Calculated properties

We ran r2SCAN meta-GGA on a helium interstitial in cubic W [Pm-3n] (p(He) = 1 bar, compound formation neglected) (remark: not checked against measurements) and found that its log10 of the solubility in He atoms per host atom (100 °C) is -83.9, its log10 of the solubility in He atoms per host atom (400 °C) is -49.0 and its log10 of the solubility in He atoms per host atom (800 °C) is -32.8.
We ran r2SCAN meta-GGA on a helium interstitial in cubic IrAl intermetallic [Pm-3m] (p(He) = 1 bar, compound formation neglected) (remark: not checked against measurements; the real crystal is probably full of vacancies, unlike this ideal one) and found that its log10 of the solubility in He atoms per host atom (100 °C) is -86.7, its log10 of the solubility in He atoms per host atom (400 °C) is -50.7 and its log10 of the solubility in He atoms per host atom (800 °C) is -34.0.